crystal	space group	case	theory	remark	result
YGaH6	R-3m	+1% biaxial strain in the (0001) plane	HISS	-	electronic DOS in a window of about ±0.2 eV centered on the Fermi energy 0.025 states/eV per atom; ΔE vs. the undeformed cell 0.986 meV/atom; mean in-plane normal stress in the tension-positive convention 1.802 GPa
PdTa<sub>2</sub>	#140	-	PBEsol	-	electronic DOS in a window of about ±0.2 eV centered on the Fermi energy 0.963 states/eV per atom; Hill-averaged shear modulus G<sub>H</sub> 70.22 GPa; Young's modulus (Voigt–Reuss–Hill average) 191.1 GPa; elastic stiffness constant C<sub>11</sub> 308.4 GPa; elastic stiffness constant C<sub>12</sub> 232.1 GPa; elastic stiffness constant C<sub>13</sub> 138.4 GPa
GaInZn<sub>4</sub>O<sub>7</sub>	#194	-3.6% (11-20) biaxial strain, out-of-plane dimension fixed	PBEsol	-	lowest optical phonon frequency at Γ (imaginary shown as negative) 19.31 1/cm
K<sub>2</sub>Cs<sub>2</sub>H<sub>3</sub>Br	#47	-	LDA	doubtful: the cell and its end members may not have kept one structure	mixing energy relative to Cs<sub>4</sub>H<sub>3</sub>Br and K<sub>4</sub>H<sub>3</sub>Br in the Pmmm structure 40.04 meV/atom
LaCsSe<sub>2</sub>	#166	-	PBEsol	without LO-TO splitting	maximum zone-center phonon frequency (no LO-TO splitting) 161 1/cm
CGe<sub>2</sub>Pb<sub>5</sub>	#121	-	HISS	-	calculated band gap 0.00 eV
RuPtNiAl3	P4mm	-	SevenNet-l3i5 (machine-learned potential)	-	atomic volume 13.5 Å3/atom
wurtzite-derived beryllium silicon nitride	-	at 2.5 gigapascals	r²SCAN	-	maximum first-shell bond length around beryllium 1.772 Å; dilatation ΔV/V -1.034 %
AgCsSiC	#40	-	MACE-MPA-0 (machine-learned potential)	-	ΔE<sub>f</sub> 0.72 eV per atom
Sr<sub>5</sub>BaSO<sub>3</sub>Te<sub>2</sub>	#8	-	r²SCAN	doubtful	effective mass of electrons 0.78 m₀
GaAl<sub>2</sub>SbAs<sub>2</sub>	#1	-	PBEsol	-	hole effective mass (harmonic mean over directions) 0.177 m₀; Hill-averaged shear modulus G<sub>H</sub> 35.29 GPa; Young's modulus (Voigt–Reuss–Hill average) 89.39 GPa; highest zone-center phonon frequency of the computed cell 350.5 1/cm; mixing energy relative to Al<sub>2</sub>GaSb<sub>3</sub> and Al<sub>2</sub>GaAs<sub>3</sub> in the R3 structure 15.68 meV/atom; Poisson's ratio ν<sub>H</sub> in the Hill approximation 0.267
GaSc<sub>2</sub>N<sub>3</sub>	#63	-	PBEsol	-	atomic volume 10.7 Å3/atom